Relaxed structures from a DFT study of these cases:
- MoCl5 adsorbed on a full inhibitor layer of butylsilane (bound by SiH3(nBu) → SiC4H11* + ½ H2; 5.6 per nm²) on bare TiN(100)
- the reaction MoCl5 → MoCl4* + Cl* at a full inhibitor layer of butylsilane (bound by SiH3(nBu) → SiC4H11* + ½ H2; 5.6 per nm²) on bare TiN(100)
- the reaction [C4H10Si]H* + MoCl5 → [C4H10Si]MoCl4* + HCl at a full inhibitor layer of butylsilane (bound by SiH3(nBu) → SiC4H11* + ½ H2; 5.6 per nm²) on bare TiN(100)
- MoCl5 adsorbed on a full inhibitor layer of butylsilane (bound by SiH3(nBu) → SiC4H11* + ½ H2; 5.6 per nm²), less one molecule per cell, on bare TiN(100)
- the reaction [C4H10Si]H* + MoCl5 → [C4H10Si]MoCl4* + HCl at a full inhibitor layer of butylsilane (bound by SiH3(nBu) → SiC4H11* + ½ H2; 5.6 per nm²), less one molecule per cell, on bare TiN(100)

They can include metastable forms and reference structures, such as a clean host or a free molecule. Learned potentials proposed many of the starting structures, and made any amorphous part.

A slab (C36Cl5H99MoN80Si9Ti80, net moment 1.6 μB), relaxed in r2SCAN+rVV10 with the first 80 atoms held:
310
Lattice="13.3585 0 0 0 13.3585 0 0 0 30" pbc="T T F"
N 0 0 6
N 6.679 0 6
Ti 4.676 0.668 6
Ti 11.355 0.668 6
N 2.672 1.336 6
N 9.351 1.336 6
Ti 0.668 2.004 6
Ti 7.347 2.004 6
N 5.343 2.672 6
N 12.023 2.672 6
Ti 3.34 3.34 6
Ti 10.019 3.34 6
N 1.336 4.008 6
N 8.015 4.008 6
Ti 6.011 4.676 6
Ti 12.691 4.676 6
N 4.008 5.343 6
N 10.687 5.343 6
Ti 2.004 6.011 6
Ti 8.683 6.011 6
N 0 6.679 6
N 6.679 6.679 6
Ti 4.676 7.347 6
Ti 11.355 7.347 6
N 2.672 8.015 6
N 9.351 8.015 6
Ti 0.668 8.683 6
Ti 7.347 8.683 6
N 5.343 9.351 6
N 12.023 9.351 6
Ti 3.34 10.019 6
Ti 10.019 10.019 6
N 1.336 10.687 6
N 8.015 10.687 6
Ti 6.011 11.355 6
Ti 12.691 11.355 6
N 4.008 12.023 6
N 10.687 12.023 6
Ti 2.004 12.691 6
Ti 8.683 12.691 6
Ti 0 0 8.112
Ti 6.679 0 8.112
N 4.676 0.668 8.112
N 11.355 0.668 8.112
Ti 2.672 1.336 8.112
Ti 9.351 1.336 8.112
N 0.668 2.004 8.112
N 7.347 2.004 8.112
Ti 5.343 2.672 8.112
Ti 12.023 2.672 8.112
N 3.34 3.34 8.112
N 10.019 3.34 8.112
Ti 1.336 4.008 8.112
Ti 8.015 4.008 8.112
N 6.011 4.676 8.112
N 12.691 4.676 8.112
Ti 4.008 5.343 8.112
Ti 10.687 5.343 8.112
N 2.004 6.011 8.112
N 8.683 6.011 8.112
Ti 0 6.679 8.112
Ti 6.679 6.679 8.112
N 4.676 7.347 8.112
N 11.355 7.347 8.112
Ti 2.672 8.015 8.112
Ti 9.351 8.015 8.112
N 0.668 8.683 8.112
N 7.347 8.683 8.112
Ti 5.343 9.351 8.112
Ti 12.023 9.351 8.112
N 3.34 10.019 8.112
N 10.019 10.019 8.112
Ti 1.336 10.687 8.112
Ti 8.015 10.687 8.112
N 6.011 11.355 8.112
N 12.691 11.355 8.112
Ti 4.008 12.023 8.112
Ti 10.687 12.023 8.112
N 2.004 12.691 8.112
N 8.683 12.691 8.112
N 6.676 0.01 10.247
Ti 4.678 0.696 10.231
Ti 11.358 0.677 10.247
N 2.668 1.346 10.238
Ti 0.661 2.013 10.239
Ti 7.35 2.009 10.246
N 12.017 2.682 10.249
Ti 10.011 3.349 10.242
Ti 3.337 3.352 10.24
Ti 6.011 4.679 10.239
Ti 12.69 4.684 10.241
N 4.004 5.351 10.245
Ti 1.997 6.025 10.243
Ti 8.684 6.023 10.245
N 13.352 6.689 10.243
Ti 4.679 7.345 10.235
Ti 11.346 7.357 10.242
N 2.671 8.013 10.249
Ti 0.665 8.695 10.238
Ti 7.355 8.685 10.234
Ti 3.319 10.009 10.22
N 1.331 10.697 10.236
Ti 6.039 11.363 10.231
Ti 12.687 11.359 10.243
N 4.008 12.029 10.25
Ti 1.982 12.709 10.233
Ti 8.677 12.701 10.244
N 13.354 0.002 10.257
N 9.353 1.337 10.258
N 5.345 2.675 10.254
N 1.336 4.01 10.256
N 8.013 4.017 10.255
N 10.687 5.345 10.257
N 6.681 6.678 10.252
N 9.351 8.026 10.251
N 5.341 9.359 10.255
N 12.02 9.354 10.259
Ti 10.012 10.033 10.251
N 8.019 10.688 10.259
N 10.684 12.033 10.25
Ti 4.009 12.026 12.237
Ti 6.664 0.011 12.328
N 4.644 0.651 12.289
N 11.387 0.69 12.328
Ti 2.656 1.356 12.312
N 0.637 1.992 12.311
N 7.376 2.024 12.33
Ti 12.01 2.694 12.33
N 9.987 3.332 12.319
N 3.369 3.361 12.323
Ti 8 4.03 12.339
N 5.979 4.66 12.313
N 12.72 4.698 12.325
Ti 4 5.362 12.318
N 1.97 5.991 12.306
N 8.711 6.034 12.329
Ti 13.341 6.697 12.321
N 11.322 7.341 12.317
N 4.706 7.37 12.319
Ti 9.337 8.041 12.337
N 0.699 8.706 12.315
N 7.313 8.674 12.311
Ti 5.332 9.364 12.265
N 10.048 10.042 12.334
Ti 1.341 10.706 12.315
N 12.662 11.344 12.316
Ti 10.671 12.044 12.333
N 2.038 12.712 12.309
N 8.649 12.681 12.319
Ti 0.003 0.007 12.406
Ti 9.348 1.355 12.402
Ti 5.34 2.679 12.398
Ti 1.335 4.023 12.402
Ti 10.682 5.364 12.4
Ti 6.68 6.694 12.391
Ti 2.661 8.04 12.369
Ti 12.024 9.368 12.405
N 3.341 10.031 12.373
Ti 8.004 10.707 12.407
N 6 11.362 12.383
H 2.472 1.528 14.233
H 13.163 6.875 14.246
H 1.194 10.853 14.226
H 6.518 0.2 14.295
H 11.808 2.908 14.271
H 7.799 4.247 14.33
H 3.858 5.601 14.27
H 9.111 8.245 14.284
H 10.482 12.245 14.273
Si 5.682 1.46 14.725
Si 3.018 6.856 14.672
Si 0.48 12.164 14.737
Si 9.794 0.217 14.759
Si 1.772 2.837 14.751
Si 11.1 4.224 14.764
Si 7.031 5.55 14.755
Si 12.48 8.195 14.755
Si 8.425 9.577 14.774
H 5.093 9.204 14.898
H 4.481 0.689 15.181
H 0.579 2.14 15.333
H 9.881 3.573 15.342
H 5.79 4.892 15.269
H 1.88 6.093 15.267
H 11.276 7.529 15.345
H 7.19 8.945 15.328
H 12.662 11.463 15.343
H 3.496 9.706 15.438
H 8.581 12.944 15.367
H 2.524 13.164 15.747
H 11.835 1.205 15.803
C 4.388 9.145 15.752
H 1.162 9.171 15.804
H 3.753 3.879 15.868
H 13.104 5.224 15.857
H 10.463 10.485 15.857
H 6.18 11.337 15.934
H 9.05 6.275 16.02
C 4.032 7.684 16.025
H 7.641 2.238 16.054
C 1.715 12.526 16.124
C 10.979 0.629 16.176
C 2.951 3.203 16.188
C 12.251 4.631 16.21
C 0.324 8.567 16.174
C 9.573 9.962 16.229
C 6.579 2.065 16.27
C 7.984 6.172 16.258
H 4.938 7.112 16.255
H 3.435 2.246 16.426
H 7.627 7.197 16.422
H 2.181 11.566 16.383
H 6.158 3.055 16.478
H 12.669 3.671 16.539
H 0.751 7.6 16.47
H 4.578 11.873 16.45
H 11.386 13.025 16.513
H 9.925 8.985 16.588
C 5.432 11.251 16.732
H 3.419 7.638 16.934
C 5.019 9.811 16.962
H 9.969 2.325 17.08
H 11.172 6.285 17.111
H 12.614 10.188 17.136
H 8.58 11.699 17.075
H 0.634 0.735 17.16
H 1.868 4.737 17.274
H 5.877 9.219 17.297
H 6.984 0.253 17.381
C 10.342 1.337 17.374
C 11.588 5.316 17.408
C 13.062 9.226 17.406
C 8.965 10.729 17.408
C 1.114 13.136 17.39
C 6.391 1.167 17.495
C 2.282 3.738 17.454
H 8.302 4.413 17.493
C 7.774 5.373 17.548
H 5.346 0.835 17.552
H 5.863 11.674 17.64
H 9.467 0.77 17.712
H 1.428 3.101 17.72
H 6.71 5.124 17.662
H 10.738 4.714 17.752
H 12.239 8.605 17.777
H 4.297 9.768 17.786
H 8.107 10.18 17.813
H 0.319 12.482 17.772
H 2.936 0.661 18.097
H 10.875 11.437 18.091
H 12.201 2.048 18.183
H 0.05 6.125 18.213
H 1.533 10.074 18.159
H 4.101 4.424 18.367
C 11.32 1.496 18.535
C 0.713 9.443 18.53
C 9.989 10.951 18.519
C 2.162 13.342 18.477
C 3.243 3.797 18.638
C 12.561 5.525 18.566
H 9.274 6.426 18.677
H 2.666 12.388 18.673
H 11.685 0.506 18.834
C 6.747 1.853 18.811
H 7.813 2.103 18.818
H 3.645 2.792 18.819
C 8.217 6.16 18.778
H 7.664 7.105 18.807
H 1.171 8.484 18.803
H 6.213 2.808 18.87
H 12.982 4.556 18.857
H 10.331 9.977 18.887
H 9.137 12.768 19.337
Cl 4.701 7.038 19.367
H 10.356 3.203 19.458
H 11.502 7.166 19.517
H 12.983 11.037 19.521
H 1.058 1.479 19.594
C 10.716 2.209 19.736
C 9.46 11.781 19.678
C 1.577 0.533 19.77
H 2.207 5.344 19.754
C 11.931 6.194 19.779
C 0.089 10.076 19.764
C 2.589 4.332 19.903
H 6.893 0.019 19.972
H 5.317 0.797 20.049
C 6.393 0.99 20.014
H 9.87 1.651 20.143
H 8.555 4.471 20.108
C 7.989 5.406 20.08
H 1.753 3.697 20.21
H 6.932 5.154 20.202
H 11.126 5.583 20.196
H 12.67 9.432 20.182
H 8.604 11.298 20.152
H 0.855 13.192 20.199
Cl 6.734 9.362 20.301
H 10.227 11.929 20.442
H 2.351 0.71 20.518
H 11.448 2.334 20.536
H 0.834 10.241 20.542
H 12.67 6.36 20.565
Cl 3.788 10.678 20.585
H 3.297 4.377 20.732
H 8.286 6.008 20.94
H 6.675 1.472 20.952
Mo 4.603 8.607 20.998
Cl 2.449 7.863 21.549
Cl 5.391 8.094 23.024

A slab (C36Cl5H99MoN80Si9Ti80, net moment 1.6 μB), relaxed in r2SCAN+rVV10 with the first 80 atoms held:
310
Lattice="13.3585 0 0 0 13.3585 0 0 0 30" pbc="T T F"
N 0 0 6
N 6.679 0 6
Ti 4.676 0.668 6
Ti 11.355 0.668 6
N 2.672 1.336 6
N 9.351 1.336 6
Ti 0.668 2.004 6
Ti 7.347 2.004 6
N 5.343 2.672 6
N 12.023 2.672 6
Ti 3.34 3.34 6
Ti 10.019 3.34 6
N 1.336 4.008 6
N 8.015 4.008 6
Ti 6.011 4.676 6
Ti 12.691 4.676 6
N 4.008 5.343 6
N 10.687 5.343 6
Ti 2.004 6.011 6
Ti 8.683 6.011 6
N 0 6.679 6
N 6.679 6.679 6
Ti 4.676 7.347 6
Ti 11.355 7.347 6
N 2.672 8.015 6
N 9.351 8.015 6
Ti 0.668 8.683 6
Ti 7.347 8.683 6
N 5.343 9.351 6
N 12.023 9.351 6
Ti 3.34 10.019 6
Ti 10.019 10.019 6
N 1.336 10.687 6
N 8.015 10.687 6
Ti 6.011 11.355 6
Ti 12.691 11.355 6
N 4.008 12.023 6
N 10.687 12.023 6
Ti 2.004 12.691 6
Ti 8.683 12.691 6
Ti 0 0 8.112
Ti 6.679 0 8.112
N 4.676 0.668 8.112
N 11.355 0.668 8.112
Ti 2.672 1.336 8.112
Ti 9.351 1.336 8.112
N 0.668 2.004 8.112
N 7.347 2.004 8.112
Ti 5.343 2.672 8.112
Ti 12.023 2.672 8.112
N 3.34 3.34 8.112
N 10.019 3.34 8.112
Ti 1.336 4.008 8.112
Ti 8.015 4.008 8.112
N 6.011 4.676 8.112
N 12.691 4.676 8.112
Ti 4.008 5.343 8.112
Ti 10.687 5.343 8.112
N 2.004 6.011 8.112
N 8.683 6.011 8.112
Ti 0 6.679 8.112
Ti 6.679 6.679 8.112
N 4.676 7.347 8.112
N 11.355 7.347 8.112
Ti 2.672 8.015 8.112
Ti 9.351 8.015 8.112
N 0.668 8.683 8.112
N 7.347 8.683 8.112
Ti 5.343 9.351 8.112
Ti 12.023 9.351 8.112
N 3.34 10.019 8.112
N 10.019 10.019 8.112
Ti 1.336 10.687 8.112
Ti 8.015 10.687 8.112
N 6.011 11.355 8.112
N 12.691 11.355 8.112
Ti 4.008 12.023 8.112
Ti 10.687 12.023 8.112
N 2.004 12.691 8.112
N 8.683 12.691 8.112
N 6.676 0.01 10.247
Ti 4.678 0.696 10.231
Ti 11.358 0.677 10.247
N 2.668 1.347 10.238
Ti 0.661 2.013 10.239
Ti 7.351 2.009 10.246
N 12.017 2.682 10.249
Ti 10.011 3.349 10.243
Ti 3.337 3.351 10.24
Ti 6.01 4.678 10.24
Ti 12.69 4.683 10.241
N 4.004 5.351 10.245
Ti 1.997 6.024 10.243
Ti 8.684 6.023 10.244
N 13.352 6.689 10.244
Ti 4.679 7.345 10.235
Ti 11.346 7.357 10.242
N 2.671 8.011 10.248
Ti 0.665 8.695 10.238
Ti 7.354 8.685 10.234
Ti 3.319 10.009 10.221
N 1.331 10.697 10.236
Ti 6.039 11.362 10.231
Ti 12.687 11.358 10.243
Ti 1.982 12.709 10.233
Ti 8.677 12.701 10.244
N 13.354 0.001 10.257
N 9.354 1.337 10.258
N 5.346 2.674 10.255
N 1.336 4.009 10.256
N 8.013 4.017 10.256
N 10.687 5.345 10.257
N 6.681 6.677 10.253
N 9.351 8.026 10.251
N 5.34 9.36 10.254
N 12.02 9.353 10.258
Ti 10.012 10.033 10.251
N 8.02 10.687 10.259
N 4.008 12.028 10.25
N 10.684 12.034 10.251
Ti 4.009 12.027 12.237
Ti 6.665 0.01 12.329
N 4.644 0.651 12.289
N 11.388 0.69 12.328
Ti 2.656 1.356 12.312
N 0.637 1.992 12.312
N 7.376 2.024 12.33
Ti 12.011 2.694 12.33
N 9.987 3.332 12.319
N 3.37 3.36 12.322
Ti 8 4.03 12.339
N 5.98 4.66 12.313
N 12.719 4.698 12.324
Ti 4.001 5.361 12.318
N 1.97 5.99 12.306
N 8.711 6.034 12.328
Ti 13.34 6.697 12.321
N 11.323 7.34 12.317
N 4.706 7.37 12.318
Ti 9.338 8.04 12.337
N 0.699 8.706 12.314
N 7.313 8.674 12.311
Ti 5.332 9.364 12.266
N 10.049 10.042 12.333
Ti 1.342 10.706 12.315
N 12.662 11.343 12.316
Ti 10.672 12.045 12.333
N 2.038 12.712 12.309
N 8.649 12.68 12.32
Ti 0.004 0.006 12.406
Ti 9.348 1.356 12.402
Ti 5.341 2.679 12.398
Ti 1.335 4.023 12.402
Ti 10.681 5.363 12.4
Ti 6.68 6.695 12.391
Ti 2.661 8.039 12.368
Ti 12.024 9.368 12.404
N 3.34 10.031 12.372
Ti 8.005 10.706 12.406
N 6 11.362 12.383
H 2.475 1.53 14.233
H 13.166 6.877 14.248
H 1.197 10.853 14.226
H 6.519 0.198 14.297
H 11.814 2.913 14.271
H 7.799 4.249 14.334
H 3.858 5.602 14.271
H 9.114 8.242 14.285
H 10.488 12.249 14.275
Si 5.686 1.46 14.726
Si 3.014 6.856 14.672
Si 0.483 12.164 14.736
Si 9.801 0.222 14.76
Si 1.775 2.84 14.75
Si 11.103 4.226 14.765
Si 7.03 5.553 14.756
Si 12.48 8.197 14.756
Si 8.428 9.576 14.772
H 5.105 9.19 14.885
H 4.483 0.694 15.184
H 0.586 2.141 15.339
H 9.888 3.571 15.348
H 5.788 4.897 15.27
H 1.877 6.091 15.268
H 11.28 7.527 15.348
H 7.194 8.945 15.33
H 12.669 11.461 15.349
H 3.505 9.709 15.404
H 8.594 12.948 15.379
C 4.391 9.147 15.733
H 2.517 13.189 15.74
H 11.825 1.258 15.792
H 1.148 9.203 15.808
H 10.452 10.522 15.848
H 3.75 3.901 15.862
H 13.097 5.25 15.855
H 6.194 11.327 15.892
H 9.048 6.279 16.024
C 4.023 7.693 16.022
H 7.648 2.234 16.051
C 1.723 12.534 16.117
C 10.992 0.651 16.167
C 2.958 3.214 16.182
C 12.257 4.641 16.208
C 0.322 8.58 16.174
C 9.577 9.975 16.221
C 6.586 2.069 16.268
C 7.981 6.178 16.26
H 4.923 7.118 16.268
H 3.454 2.262 16.414
H 7.624 7.204 16.42
H 2.209 11.581 16.365
H 4.594 11.885 16.391
H 6.171 3.064 16.468
H 12.692 3.686 16.529
H 0.768 7.62 16.463
H 11.432 13.057 16.489
H 9.954 9.007 16.574
C 5.441 11.26 16.687
H 3.402 7.662 16.925
C 5.015 9.828 16.939
H 9.931 2.302 17.096
H 11.147 6.268 17.121
H 12.572 10.169 17.147
H 8.519 11.672 17.073
H 0.606 0.706 17.171
H 1.862 4.729 17.282
H 5.867 9.236 17.291
H 6.979 0.265 17.396
C 10.344 1.326 17.378
C 11.588 5.308 17.413
C 13.047 9.218 17.41
C 8.955 10.724 17.406
C 1.121 13.123 17.392
C 6.391 1.184 17.501
C 2.289 3.734 17.455
H 8.294 4.423 17.5
H 5.344 0.859 17.561
C 7.767 5.384 17.552
H 5.871 11.694 17.591
H 9.495 0.724 17.722
H 1.445 3.085 17.723
H 6.703 5.137 17.664
H 10.756 4.686 17.764
H 12.242 8.572 17.781
H 4.287 9.803 17.757
H 8.132 10.138 17.83
H 0.356 12.443 17.786
H 10.831 11.548 18.047
H 2.915 0.722 18.074
H 12.184 2.1 18.172
H 0.037 6.161 18.203
H 1.496 10.112 18.163
H 4.104 4.44 18.361
C 2.18 0.006 18.462
C 11.328 1.513 18.53
C 0.696 9.455 18.532
C 9.989 11.005 18.494
C 3.257 3.799 18.633
C 12.567 5.539 18.563
H 2.73 12.433 18.637
H 9.268 6.434 18.68
H 11.733 0.536 18.816
C 6.752 1.881 18.81
H 7.823 2.112 18.819
H 3.675 2.799 18.804
H 13.015 4.58 18.847
C 8.21 6.172 18.781
H 7.66 7.119 18.807
H 1.182 8.508 18.798
H 10.402 10.054 18.849
H 6.236 2.847 18.851
H 9.017 12.748 19.339
Cl 4.69 7.041 19.354
H 10.311 3.176 19.476
H 11.473 7.149 19.527
H 12.924 11.012 19.538
H 1.027 1.437 19.614
C 10.711 2.194 19.742
C 9.437 11.795 19.671
C 1.596 0.516 19.771
H 2.208 5.323 19.769
C 11.931 6.189 19.783
C 0.058 10.063 19.772
C 2.603 4.314 19.906
H 6.854 0.063 20.002
C 6.374 1.045 20.025
H 5.294 0.875 20.056
H 8.537 4.482 20.111
C 7.979 5.422 20.084
H 9.89 1.602 20.153
H 1.777 3.666 20.211
H 6.92 5.18 20.209
H 11.148 5.556 20.206
H 12.659 9.394 20.188
H 8.643 11.246 20.178
H 0.92 13.137 20.209
Cl 6.702 9.383 20.285
H 10.218 12.013 20.402
H 2.377 0.727 20.504
H 11.446 2.34 20.536
H 0.801 10.243 20.549
H 12.674 6.373 20.561
Cl 3.75 10.678 20.574
H 3.315 4.359 20.732
H 8.284 6.021 20.943
H 6.661 1.537 20.956
Mo 4.577 8.611 20.983
Cl 2.427 7.853 21.531
Cl 5.37 8.104 23.008

A slab (C36H99N80Si9Ti80), relaxed in r2SCAN+rVV10 with the first 80 atoms held:
304
Lattice="13.3585 0 0 0 13.3585 0 0 0 27.5" pbc="T T F"
N 0 0 6
N 6.679 0 6
Ti 4.676 0.668 6
Ti 11.355 0.668 6
N 2.672 1.336 6
N 9.351 1.336 6
Ti 0.668 2.004 6
Ti 7.347 2.004 6
N 5.343 2.672 6
N 12.023 2.672 6
Ti 3.34 3.34 6
Ti 10.019 3.34 6
N 1.336 4.008 6
N 8.015 4.008 6
Ti 6.011 4.676 6
Ti 12.691 4.676 6
N 4.008 5.343 6
N 10.687 5.343 6
Ti 2.004 6.011 6
Ti 8.683 6.011 6
N 0 6.679 6
N 6.679 6.679 6
Ti 4.676 7.347 6
Ti 11.355 7.347 6
N 2.672 8.015 6
N 9.351 8.015 6
Ti 0.668 8.683 6
Ti 7.347 8.683 6
N 5.343 9.351 6
N 12.023 9.351 6
Ti 3.34 10.019 6
Ti 10.019 10.019 6
N 1.336 10.687 6
N 8.015 10.687 6
Ti 6.011 11.355 6
Ti 12.691 11.355 6
N 4.008 12.023 6
N 10.687 12.023 6
Ti 2.004 12.691 6
Ti 8.683 12.691 6
Ti 0 0 8.112
Ti 6.679 0 8.112
N 4.676 0.668 8.112
N 11.355 0.668 8.112
Ti 2.672 1.336 8.112
Ti 9.351 1.336 8.112
N 0.668 2.004 8.112
N 7.347 2.004 8.112
Ti 5.343 2.672 8.112
Ti 12.023 2.672 8.112
N 3.34 3.34 8.112
N 10.019 3.34 8.112
Ti 1.336 4.008 8.112
Ti 8.015 4.008 8.112
N 6.011 4.676 8.112
N 12.691 4.676 8.112
Ti 4.008 5.343 8.112
Ti 10.687 5.343 8.112
N 2.004 6.011 8.112
N 8.683 6.011 8.112
Ti 0 6.679 8.112
Ti 6.679 6.679 8.112
N 4.676 7.347 8.112
N 11.355 7.347 8.112
Ti 2.672 8.015 8.112
Ti 9.351 8.015 8.112
N 0.668 8.683 8.112
N 7.347 8.683 8.112
Ti 5.343 9.351 8.112
Ti 12.023 9.351 8.112
N 3.34 10.019 8.112
N 10.019 10.019 8.112
Ti 1.336 10.687 8.112
Ti 8.015 10.687 8.112
N 6.011 11.355 8.112
N 12.691 11.355 8.112
Ti 4.008 12.023 8.112
Ti 10.687 12.023 8.112
N 2.004 12.691 8.112
N 8.683 12.691 8.112
N 6.676 0.01 10.245
Ti 4.677 0.698 10.233
Ti 11.36 0.676 10.247
N 2.669 1.348 10.241
Ti 0.662 2.012 10.241
Ti 7.35 2.006 10.249
N 12.018 2.681 10.247
Ti 10.011 3.346 10.242
Ti 3.339 3.353 10.245
N 8.013 4.015 10.249
Ti 6.009 4.676 10.242
Ti 12.691 4.683 10.241
N 4.004 5.351 10.25
Ti 1.997 6.025 10.244
Ti 8.685 6.02 10.244
N 13.353 6.689 10.244
Ti 4.679 7.343 10.234
Ti 11.347 7.355 10.241
N 2.672 8.013 10.244
N 9.352 8.024 10.247
Ti 0.666 8.695 10.238
Ti 7.355 8.682 10.233
Ti 3.317 10.009 10.222
Ti 10.014 10.033 10.249
N 1.332 10.697 10.236
Ti 6.04 11.365 10.231
Ti 12.689 11.357 10.243
N 4.008 12.029 10.249
N 10.685 12.032 10.247
Ti 1.983 12.71 10.234
Ti 8.677 12.7 10.244
N 13.355 0.001 10.256
N 9.354 1.335 10.259
N 5.346 2.676 10.257
N 1.337 4.01 10.255
N 10.687 5.344 10.256
N 6.682 6.676 10.251
N 5.341 9.359 10.251
N 12.021 9.353 10.256
N 8.02 10.687 10.256
Ti 4.009 12.023 12.233
Ti 6.66 0.01 12.327
N 4.645 0.657 12.303
N 11.387 0.687 12.328
Ti 2.66 1.359 12.314
N 0.639 1.992 12.315
N 7.375 2.019 12.334
Ti 12.011 2.691 12.324
N 9.989 3.326 12.317
N 3.368 3.362 12.33
Ti 8.002 4.025 12.327
N 5.981 4.664 12.318
N 12.717 4.697 12.327
Ti 3.999 5.367 12.322
N 1.974 5.996 12.314
N 8.709 6.031 12.329
Ti 13.341 6.697 12.32
N 11.325 7.338 12.318
N 4.705 7.371 12.317
Ti 9.341 8.036 12.323
N 0.696 8.705 12.318
N 7.314 8.67 12.31
Ti 5.332 9.363 12.255
N 10.046 10.039 12.333
Ti 1.34 10.705 12.313
N 12.665 11.343 12.32
Ti 10.676 12.039 12.325
N 2.038 12.711 12.312
N 8.651 12.676 12.321
Ti 0.006 0.004 12.404
Ti 9.35 1.344 12.404
Ti 5.342 2.678 12.407
Ti 1.333 4.025 12.397
Ti 10.682 5.357 12.398
Ti 6.68 6.689 12.39
Ti 2.662 8.042 12.365
Ti 12.024 9.365 12.401
N 3.342 10.032 12.374
Ti 8.004 10.701 12.399
N 5.998 11.359 12.382
H 1.217 10.876 14.24
H 6.473 0.193 14.273
H 2.487 1.565 14.26
H 11.83 2.908 14.27
H 7.798 4.234 14.278
H 3.871 5.676 14.314
H 13.156 6.895 14.263
H 9.144 8.242 14.274
H 10.533 12.237 14.261
Si 1.747 2.861 14.747
Si 3.008 6.922 14.695
Si 0.492 12.182 14.745
Si 9.811 0.184 14.758
Si 5.761 1.508 14.764
Si 11.075 4.196 14.757
Si 7.062 5.536 14.751
Si 12.446 8.201 14.762
Si 8.416 9.546 14.752
H 5.08 9.221 14.934
H 0.567 2.155 15.346
H 9.886 3.482 15.326
H 5.859 4.857 15.337
H 1.863 6.164 15.279
H 7.221 8.853 15.338
H 4.572 0.815 15.36
H 11.26 7.511 15.366
H 3.468 9.759 15.371
H 12.701 11.462 15.384
H 8.635 12.841 15.364
H 6.133 11.364 15.74
H 2.552 13.172 15.737
H 11.822 1.209 15.82
H 3.739 3.901 15.792
C 4.343 9.221 15.759
H 7.766 2.496 15.856
H 13.01 5.271 15.891
H 8.993 6.605 15.917
H 1.085 9.219 15.856
H 10.358 10.611 15.896
C 3.968 7.776 16.093
H 4.529 11.976 16.146
C 1.738 12.553 16.134
C 10.997 0.588 16.188
C 6.921 1.898 16.218
C 2.903 3.306 16.182
C 12.194 4.622 16.231
C 8.163 5.964 16.235
C 0.259 8.59 16.211
C 9.529 9.975 16.229
H 4.861 7.204 16.363
H 2.192 11.594 16.416
H 7.343 0.938 16.541
H 3.343 2.368 16.54
H 12.665 3.683 16.545
H 0.709 7.636 16.515
C 5.373 11.397 16.528
H 11.448 12.993 16.49
H 8.614 5.025 16.577
H 9.981 9.036 16.572
C 4.936 9.997 16.927
H 1.735 4.937 17.006
H 3.316 7.765 16.976
H 0.704 0.817 17.125
H 9.899 2.198 17.135
H 5.813 3.532 17.112
H 11.011 6.196 17.14
H 6.961 7.558 17.062
H 12.475 10.177 17.15
H 8.311 11.562 17.059
H 5.783 9.437 17.336
C 10.352 1.24 17.411
C 6.267 2.585 17.418
C 2.249 4.036 17.355
C 11.488 5.254 17.432
C 7.406 6.614 17.393
C 12.96 9.236 17.43
C 8.791 10.636 17.393
H 5.793 11.953 17.37
C 1.153 13.211 17.382
H 6.568 5.971 17.695
H 4.187 10.047 17.728
H 7.981 9.979 17.735
H 9.53 0.61 17.773
H 5.446 1.962 17.795
H 1.472 3.399 17.798
H 10.676 4.597 17.771
H 12.161 8.584 17.805
H 0.336 12.593 17.776
H 4.049 5.026 17.964
H 3.019 0.662 18.077
H 12.166 2.093 18.185
H 8.072 3.474 18.17
H 13.254 6.161 18.244
H 1.398 10.151 18.17
H 10.514 11.606 18.233
H 9.122 7.527 18.303
C 3.256 4.428 18.43
C 2.194 0.061 18.479
C 11.344 1.465 18.549
C 7.255 2.848 18.55
C 12.438 5.517 18.595
C 8.284 6.889 18.608
C 0.597 9.507 18.555
C 9.701 10.954 18.575
H 2.63 12.45 18.749
H 11.799 0.506 18.823
H 7.72 1.901 18.847
H 3.745 3.525 18.811
H 1.077 8.565 18.845
H 12.91 4.574 18.893
H 10.18 10.031 18.922
H 8.73 5.949 18.952
H 2.186 6.137 19.228
H 7.089 8.502 19.43
H 8.478 12.544 19.397
H 1.196 1.712 19.471
H 10.267 3.073 19.534
H 6.172 4.472 19.498
H 11.3 7.111 19.53
H 12.833 11.102 19.505
C 2.639 5.207 19.583
C 1.617 0.734 19.718
C 7.521 7.549 19.748
C 8.955 11.616 19.724
C 10.713 2.105 19.778
C 6.624 3.513 19.765
C 11.762 6.157 19.799
C 13.312 10.156 19.773
H 1.855 4.628 20.076
H 6.698 6.915 20.087
H 8.168 10.961 20.108
H 0.815 0.132 20.152
H 9.92 1.473 20.186
H 5.835 2.888 20.191
H 10.974 5.513 20.197
H 12.541 9.509 20.199
H 3.387 5.466 20.335
H 2.377 0.883 20.487
H 7.363 3.698 20.548
H 11.451 2.267 20.567
H 12.477 6.347 20.603
H 8.167 7.746 20.605
H 0.687 10.362 20.555
H 9.622 11.859 20.554
